methyl-functionalized amorphous SiO₂ (model of SiOCH) with 2.8 Si-CH₃/nm² and 1.4 OH/nm², reaction O-H* + TiI4 → O-TiI3* + HI, 1.45 nm² supercell; r2SCAN+rVV10 (remark: one patch of a glass that a learned potential made; the slab may have a lower form); q_Bader of the reacting O atom at the transition state: -1.41 e; q_Bader of the reacting H atom at the transition state: 0.36 e; q_Bader of the reacting Ti atom at the transition state: 1.82 e; q_Bader of the reacting I atom at the transition state: -0.39 e
fluorinated anatase TiO2(101), with 5.2 terminal F and 5.2 bridging F per nm², etch step *TiF2 + HCl(g) → *TiF2-Cl + H (on 1 F) (HCl splitting its H-Cl bond), 1.16 nm² cell; r2SCAN+rVV10 (remark: charges from the smooth valence density); QTAIM charge of the reacting O atom in the transition state: -1.16 e; QTAIM charge of the reacting Ti atom in the transition state: 2.37 e; QTAIM charge of the reacting Cl atom in the transition state: -0.48 e; QTAIM charge of the reacting H atom in the transition state: 0.54 e
bare monoclinic HfO2(-111), reaction AlMe3 → AlMe2* + Me* (dissociative adsorption), 1.31 nm² supercell; r2SCAN+rVV10 (remark: charges from the smooth valence density); Bader partial charge q of the O reaction center in the transition state: -1.41 e; Bader partial charge q of the Hf reaction center in the transition state: 2.62 e; Bader partial charge q of the Al reaction center in the transition state: 2.38 e; Bader partial charge q of the C reaction center in the transition state: -0.55 e
amorphous Al₂O₃ film surface with an areal OH density of 7.2/nm², reaction O-H* + MoCl5 → O-MoCl4* + HCl at a full inhibitor layer of iodoethane (bound by EtI + H* → C2H5* + HI; 4.5 per nm²), less one molecule per cell,, 1.11 nm² supercell; r2SCAN+rVV10 (remark: one patch of a glass that a learned potential made; the slab has a lower form); q_Bader of the reacting O atom at the transition state: -1.28 e; q_Bader of the reacting H atom at the transition state: 0.54 e; q_Bader of the reacting Mo atom at the transition state: 2.19 e; q_Bader of the reacting Cl atom at the transition state: -0.55 e
NH₂/NH-terminated amorphous Si₃N₄ (4.3 NH₂/nm², 4.3 NH/nm²), reaction [C4H10O3Si]H* + HfCp(NMe2)3 → [C4H10O3Si]Hf(C5H5)(NMe2)2* + HNMe2 (HfCp(NMe2)3 = (cyclopentadienyl)tris(dimethylamido)hafnium) at a full inhibitor layer of butyltrihydroxysilane (bound by Si(nBu)(OH)3 + NH2* → SiC4H11O3* + NH3; 3.4 per nm²), less one molecule per cell,, 1.16 nm² supercell; r2SCAN+rVV10 (remark: one patch of a glass that a learned potential made; the reference layer relaxed to a lower form; the slab has a lower form); q_Bader of the reacting O atom at the transition state: -1.52 e; q_Bader of the reacting H atom at the transition state: 0.58 e; q_Bader of the reacting Hf atom at the transition state: 2.35 e; q_Bader of the reacting N atom at the transition state: -1.25 e
Cu2O(100) with 5.6 bridging OH per nm² (a model of copper's native oxide), reaction Mo(C6H6)2 → Mo(C6H6)* + C6H6, 1.43 nm² cell; r2SCAN+rVV10 (remark: an unconfirmed saddle; its electronic state is in doubt); q_Bader of the reacting O atom at the transition state: -1.18 e; q_Bader of the reacting Mo atom at the transition state: 1.12 e
hydroxylated β-Ga₂O₃(010) surface (5.8 terminal OH nm⁻², 5.8 bridging OH nm⁻²), reaction O-H* + SnCl4 → O-SnCl3* + HCl (first ligand exchange), 1.37 nm² surface cell; r2SCAN+rVV10 (remark: the saddle covers only part of the step); Bader charge of reacting O (TS): -1.27 e; Bader charge of reacting H (TS): 0.57 e; Bader charge of reacting Sn (TS): 2.29 e; Bader charge of reacting Cl (TS): -0.70 e
hydroxylated monoclinic ZrO₂ (1̄11) surface with a bridging OH density of 4.5 nm⁻², reaction [C4H10O3P]H* + HfCl4 → [C4H10O3P]HfCl3* + HCl at a full inhibitor layer of butylphosphonic acid (bound by BuPO3H2 + OH* → PC4H10O3* + H2O; 4.5 per nm²), less one molecule per cell,, 1.33 nm² supercell; r2SCAN+rVV10 (remark: an unconfirmed saddle; the reference layer relaxed to a lower form); q_Bader of the reacting O atom at the transition state: -1.45 e; q_Bader of the reacting H atom at the transition state: 0.48 e; q_Bader of the reacting Hf atom at the transition state: 2.48 e; q_Bader of the reacting Cl atom at the transition state: -0.49 e
amorphous Si2N2O with 1.7 NH2, 3.4 OH and 3.4 NH per nm², reaction O-H* + AsH3 → O-AsH2* + H2, 1.18 nm² cell; r2SCAN+rVV10 (remark: one patch of a glass that a learned potential made; the slab has a lower form); q_Bader of the reacting O atom at the transition state: -1.41 e; q_Bader of the reacting As atom at the transition state: 1.06 e